First-principles data

* TlCaSeI (No. 160): r2SCAN+rVV10 distance between the nearest calcium and selenium atoms 2.90 Å, distance between the nearest thallium and selenium atoms 3.14 Å, distance between the nearest calcium and iodine atoms 3.19 Å
* Cs2B2S3O13 (No. 14): HSE06 theoretical Eg (direct) 7.96 eV, theoretical E_gap with SO coupling 7.94 eV
* BaNi2(AsO4)2 (No. 148): r2SCAN+U shifted to the HSE06 gap optical absorption edge at 1 μm⁻¹ (direct transitions only) 5.44 eV, theoretical energy difference ΔE (absorption onset minus band gap) 0.55 eV, optical absorption edge at 10 μm⁻¹ (direct transitions only) 5.66 eV, direct optical absorption coefficient α at λ = 589 nm 0.00 per μm, ideal solar cell efficiency for a 0.5 μm thick absorber with direct absorption only 0.0 %
* VW2Se2S4 (P3m1): r2SCAN+rVV10 crystal density 6.72 g/cc